Calculations on C18H18Br2N2O2 (P-1) (at 2 GPa) with r2SCAN+D3(BJ)-ATM (remark: doubtful) yield a m_e* of 2.92 mₑ.
Calculations on CaB2F8 (P-3m1) (+1.6% equibiaxial strain in (0001)) with rev-vdW-DF2 yield an a of 5.729 angstrom, a density ρ of 2.588 g/cm3, an average nearest-neighbor distance ⟨d_NN⟩ of 1.488 angstrom, a shortest B–neighbor distance in the first coordination shell of 1.375 angstrom and a largest B–ligand distance in the first coordination shell of 1.432 angstrom.
With r2SCAN meta-GGA, we obtain for AlHgNb4C2 (P-6m2) a heat of formation of -0.53 eV atom⁻¹.
Calculations on H-type lanthanum disilicate (P-1) (-1.6% [010] uniaxial strain) with DFT (PBEsol) yield a calculated lowest direct bandgap of 4.907 eV.
Calculations on Nb4AgCu3O12 (P1) (at 5 GPa) with rMS-RPBEl yield a directionally averaged hole effective mass (harmonic mean) of 2.387 mₑ.
Calculations on C2HgN2Se2 (C2/m) (at 0.5 GPa) with HSE06+D3 yield a m_e* of 0.65 mₑ.
With rVV10, we obtain for C6H4ClNO2 (P1) (at 2 GPa) a m_e* of 2.84 mₑ.
With r2SCAN meta-GGA, we obtain for GaInTa4 (C2/m) (+1% equibiaxial strain in (001)) a DOS within ~0.2 eV of E_F of 0.811 states/eV per atom, a ΔE vs. the undeformed cell of 1.915 meV per atom and a mean in-plane stress σ_∥ (positive = tensile) of 1.499 GPa.